First-principles data

compound & space group & functional & V/N [Å^3/atom] \\
\hline
AlInCs₂H₆ & Fm3̄m & DFT-PBEsol & 16.2 \\